{"compound": "Al₂In₅N₂P₅", "space_group": "Imm2", "system": "neutral V_P defect (site 5 of 5), 28-atom simulation cell", "method": "r²SCAN", "mean outward shift of the defect site's first shell of neighbours [Å]": -0.206, "largest shift of a host atom [Å]": 0.363}
{"compound": "LaIrPdSb2", "space_group": "Cmme", "system": "Pb substituting for Sb (4-fold site), 1 in 12", "method": "r²SCAN", "density of states within about 0.4 eV of the Fermi level [states/eV per atom]": 0.425}
{"compound": "Ti2CrIr", "space_group": "P4/mmm", "method": "MACE-MPA-0 (machine-learned potential)", "formation energy [eV per atom]": -0.54}
{"compound": "(001)-oriented Ca₄IrPt surface", "space_group": "C2/c", "system": "d_slab = 10.5 Å", "method": "r²SCAN", "mean distance to the nearest neighbour [Å]": 2.814, "distance between the film's outermost nuclei [Å]": 9.461, "shortest distance between two atoms [Å]": 2.624}
{"compound": "Ag₃La₄Pd", "space_group": "P4/mmm", "system": "Cd_Pd defect, 1 of 4 replaced", "method": "r²SCAN", "substitution energy [eV]": 0.83}
{"compound": "In₈S₃Se₃Te₂", "space_group": "Pm", "system": "neutral Hᵢ defect, 32-atom simulation cell", "method": "rVV10", "remark": "doubtful: the moment doesn't fit the electron count, so bands are partly filled on this k-mesh", "net spin moment of the cell [μB]": 0.684, "largest spin moment on one atom [μB]": 0.084}
{"compound": "Pt3Au", "space_group": "Cmmm", "system": "Zn substituting for Au, 1 in 8", "method": "r²SCAN", "substitution energy [eV]": -1.82}
{"compound": "AlMg₂Rh₄Si", "space_group": "P4/mmm", "method": "MS-B86bl", "calculated band gap [eV]": 0.00}